Simulation summary

When Al26.7La17.8O32.7N22.7 glass is calculated with r²SCAN with HSE06's shift (remark: a learned potential made the glass), the computed Tauc optical gap is 3.84 eV and the real part of the refractive index at 633 nm is 2.101.

When S-Te-Si glass (29 at.% Te and 12 at.% Si, balance S) is calculated with r²SCAN with HSE06's shift (remark: a learned potential made the glass; this method failed a lab check: Tauc gap, between like materials), the computed Tauc optical gap is 0.983 eV.

We ran r²SCAN with HSE06's shift on amorphous Ge77Ba23 oxide (remark: a learned potential made the glass) and found that its computed Tauc optical gap is 4.37 eV and its real part of the refractive index at 633 nm is 1.757.

We ran r²SCAN with HSE06's shift on Hf-Sr-Ti-Al-O glass (cation ratio Hf:Sr:Ti:Al = 72:13:8:7) (remark: a learned potential made the glass) and found that its computed Tauc optical gap is 4.60 eV and its real part of the refractive index at 633 nm is 2.045.

When B25.6Mg9.4Si7.7O45.9N11.5 glass is calculated with r²SCAN with HSE06's shift (remark: a learned potential made the glass), the computed Tauc optical gap is 6.18 eV and the real part of the refractive index at 633 nm is 1.601.

When GeSe glass is calculated with r²SCAN with HSE06's shift (remark: a learned potential made the glass; this method failed a lab check: Tauc gap, between like materials), the computed Tauc optical gap is 0.841 eV.

We ran r²SCAN with HSE06's shift on Si23.8Zr8.5B3.2O54.1N10.3 glass (remark: a learned potential made the glass) and found that its computed Tauc optical gap is 4.72 eV and its real part of the refractive index at 633 nm is 1.743.

When Se-Te-Si-As glass (10 at.% Te, 6 at.% Si and 5 at.% As, balance Se) is calculated with r²SCAN with HSE06's shift (remark: a learned potential made the glass; this method failed a lab check: Tauc gap, between like materials), the computed Tauc optical gap is 1.28 eV.

When Hf-Ta-Nb-Zr-O glass (cation ratio Hf:Ta:Nb:Zr = 39:27:23:11) is calculated with r²SCAN with HSE06's shift (remark: a learned potential made the glass), the computed Tauc optical gap is 4.55 eV and the real part of the refractive index at 633 nm is 2.118.

We ran r²SCAN with HSE06's shift on Ta-W-Ti-O glass (cation ratio Ta:W:Ti = 60:29:11) (remark: a learned potential made the glass) and found that its computed Tauc optical gap is 4.09 eV and its real part of the refractive index at 633 nm is 2.043.

When La-Hf-Si-O glass (cation ratio La:Hf:Si = 46:36:18) is calculated with r²SCAN with HSE06's shift (remark: a learned potential made the glass), the computed Tauc optical gap is 5.52 eV and the real part of the refractive index at 633 nm is 1.979.

We ran r²SCAN with HSE06's shift on amorphous Ta31Y30Hf20Si19 oxide (remark: a learned potential made the glass) and found that its computed Tauc optical gap is 5.12 eV and its real part of the refractive index at 633 nm is 1.946.

When Hf-Ta-Si-Y-O glass (cation ratio Hf:Ta:Si:Y = 54:25:14:7) is calculated with r²SCAN with HSE06's shift (remark: a learned potential made the glass), the computed Tauc optical gap is 5.02 eV and the real part of the refractive index at 633 nm is 2.010.

We ran r²SCAN with HSE06's shift on amorphous Si53Ca47 oxynitride with 16% N (remark: a learned potential made the glass) and found that its computed Tauc optical gap is 5.40 eV and its real part of the refractive index at 633 nm is 1.711.

When Sn-In-W-O glass (cation ratio Sn:In:W = 51:30:19) is calculated with r²SCAN with HSE06's shift (remark: a learned potential made the glass), the computed Tauc optical gap is 3.23 eV and the real part of the refractive index at 633 nm is 2.090.

We ran r²SCAN with HSE06's shift on amorphous Si55Al27B11Ti7 oxide (remark: a learned potential made the glass) and found that its computed Tauc optical gap is 4.61 eV and its real part of the refractive index at 633 nm is 1.559.

When amorphous Hf70Ti24Sr6 oxide is calculated with r²SCAN with HSE06's shift (remark: a learned potential made the glass), the computed Tauc optical gap is 4.47 eV and the real part of the refractive index at 633 nm is 2.151.

When amorphous B66Ba34 oxide is calculated with r²SCAN with HSE06's shift (remark: a learned potential made the glass), the computed Tauc optical gap is 6.13 eV and the real part of the refractive index at 633 nm is 1.630.

We ran r²SCAN with HSE06's shift on Ti-Ta-O glass (cation ratio Ti:Ta = 91:9) (remark: a learned potential made the glass) and found that its computed Tauc optical gap is 4.06 eV and its real part of the refractive index at 633 nm is 2.427.

We ran r²SCAN with HSE06's shift on amorphous La85Al9Si6 oxynitride with 18% N (remark: a learned potential made the glass) and found that its computed Tauc optical gap is 3.34 eV and its real part of the refractive index at 633 nm is 2.170.

We ran r²SCAN with HSE06's shift on Si29Ca6.8Y4.4O36.5N23.3 glass (remark: a learned potential made the glass) and found that its computed Tauc optical gap is 5.01 eV and its real part of the refractive index at 633 nm is 1.805.

We ran r²SCAN with HSE06's shift on Si-Ca-O glass (cation ratio Si:Ca = 75:25) (remark: a learned potential made the glass) and found that its computed Tauc optical gap is 6.59 eV and its real part of the refractive index at 633 nm is 1.548.

We ran r²SCAN with HSE06's shift on Al-Ta-O glass (cation ratio Al:Ta = 76:24) (remark: a learned potential made the glass) and found that its computed Tauc optical gap is 5.13 eV and its real part of the refractive index at 633 nm is 1.822.

We ran r²SCAN with HSE06's shift on Hf36.6O43.7N19.7 glass (remark: a learned potential made the glass) and found that its computed Tauc optical gap is 3.54 eV and its real part of the refractive index at 633 nm is 2.345.

When Zr-Ta-Ti-O glass (cation ratio Zr:Ta:Ti = 54:24:22) is calculated with r²SCAN with HSE06's shift (remark: a learned potential made the glass), the computed Tauc optical gap is 4.37 eV and the real part of the refractive index at 633 nm is 2.207.

We ran r²SCAN with HSE06's shift on amorphous Ti54Sr46 oxide (remark: a learned potential made the glass) and found that its computed Tauc optical gap is 4.55 eV and its real part of the refractive index at 633 nm is 2.009.

We ran r²SCAN with HSE06's shift on Te-Si-Se-Ge glass (30 at.% Si, 16 at.% Se and 15 at.% Ge, balance Te) (remark: a learned potential made the glass; this method failed a lab check: Tauc gap, between like materials) and found that its computed Tauc optical gap is 1.11 eV.

When Se-Si glass (49 at.% Si, balance Se) is calculated with r²SCAN with HSE06's shift (remark: a learned potential made the glass; this method failed a lab check: Tauc gap, between like materials), the computed Tauc optical gap is 2.01 eV.

We ran r²SCAN with HSE06's shift on Se-As-S-Sb glass (22 at.% As, 19 at.% S and 18 at.% Sb, balance Se) (remark: a learned potential made the glass; this method failed a lab check: Tauc gap, between like materials) and found that its computed Tauc optical gap is 1.53 eV.

We ran r²SCAN with HSE06's shift on Te-Ge-Se glass (29 at.% Ge and 25 at.% Se, balance Te) (remark: a learned potential made the glass; this method failed a lab check: Tauc gap, between like materials) and found that its computed Tauc optical gap is 0.919 eV.

When Hf-Nb-Al-O glass (cation ratio Hf:Nb:Al = 62:20:18) is calculated with r²SCAN with HSE06's shift (remark: a learned potential made the glass), the computed Tauc optical gap is 4.31 eV and the real part of the refractive index at 633 nm is 2.103.

When Si-K-O glass (cation ratio Si:K = 73:27) is calculated with r²SCAN with HSE06's shift (remark: a learned potential made the glass), the computed Tauc optical gap is 6.39 eV and the real part of the refractive index at 633 nm is 1.479.